{"compound": "orthorhombic PdAuSn8", "space_group": "C222", "system": "(001) plane strained biaxially by +1%", "method": "PBE", "atomic volume [Å³/atom]": 26}
{"compound": "rock salt SiC", "method": "PBE+D3", "electronic density of states near the Fermi level (within about 0.2 eV) [states/eV per atom]": 0.141, "relative total energy (Pmma phase taken as zero) [meV per atom]": -63.41}
{"compound": "tetragonal TaAlN", "space_group": "P4/nmm", "method": "r²SCAN+rVV10", "remark": "doubtful: it includes the strain energy of another functional's geometry", "enthalpy of formation [eV per atom]": -0.7}
{"compound": "rock-salt RbH", "space_group": "Fm-3m", "system": "+1.5% biaxial strain in the (001) plane", "method": "vdW-DF-cx", "remark": "doubtful: the differences between the cells may be largely numerical noise or rounding", "effective mass of electrons [m_0]": 0.44}